Simulation summary

| Crystal | Symmetry | System | Functional | Result |
|---|---|---|---|---|
| nickel(II) metavanadate | #38 | - | r2SCAN meta-GGA | formation energy -2.1 eV/atom |
| Ti2W2C3 | C2/m | (010) surface, 7.6 Å film | SCAN+rVV10 | density of states within about 0.2 eV of the Fermi level 0.567 states/eV per atom |
| CaPd4Ga6 | #187 | - | OFR2 | formation energy -0.6 eV/atom |
| Hf2TaSe6 | R-3 | sheet, 4 layers | v2-sregTM | work function 5.0 eV |